When SrCaZn intermetallic (P4/nmm) is calculated with HSE06, the enthalpy of formation is -0.08 eV per atom. We ran r2SCAN+D4 on SrCdO2 (Pnma) and found that its enthalpy of formation is -2.16 eV per atom. We ran PBEsol on MoIrPt intermetallic (I4mm) and found that its enthalpy of formation is -0.28 eV per atom. We ran r2SCAN on the calcium cobalt silicide CaCo2Si2 (I4/mmm) and found that its enthalpy of formation is -0.56 eV per atom. When AgZnGaAl2 (I4mm) is calculated with PET-OMAD-S (machine-learned potential), the enthalpy of formation is 0.13 eV per atom. We ran r2SCAN on the calcium cadmium copper arsenide Ca3Cd2Cu2As4 (P-3m1) and found that its enthalpy of formation is -0.84 eV per atom. When the aluminum carbide Al2C (P63/mmc) is calculated with LAK (remark: doubtful: it includes the strain energy of another functional's geometry), the enthalpy of formation is -0.05 eV per atom. When HfCuSn intermetallic (F-43m) is calculated with SCAN, the enthalpy of formation is -0.28 eV per atom.